At the r2SCAN level, a Zn atom (bonded to 5 O; 3.85 Å from the defect) at interstitial H (charge -1; as H on metal; nearest metals Zn at 1.8 Å, In at 2.0 Å, Ga at 2.8 Å, Ga at 3.1 Å and In at 3.2 Å) in amorphous-phase InGaZnO₄ (remark: such values missed their lab check; a learned potential made the glass; usually not the lowest form at this charge) shows a quadrupole coupling C_Q of ⁶⁷Zn of 23.0 MHz and a field-gradient asymmetry η of 0.82.
According to LAK on r2SCAN geometries, a Zn atom (neighbours O at 1.93, 2.04, 2.12 and 2.15 Å; H at 1.77 Å; nearest metal Zn at 2.66 Å; 1.77 Å from the defect) at interstitial H (charge -1; as H on metal; nearest metals Zn at 1.8 Å, Zn at 1.9 Å, In at 2.1 Å, Zn at 2.9 Å and Zn at 3.0 Å) in amorphous In-Zn mixed oxide with a molar In-to-Zn ratio of 1:3 (remark: such values missed their lab check; a learned potential made the glass; usually not the lowest form at this charge; the sign means little, as η is near 1) has a quadrupole coupling C_Q of ⁶⁷Zn of 7.7 MHz and a field-gradient asymmetry η of 0.84.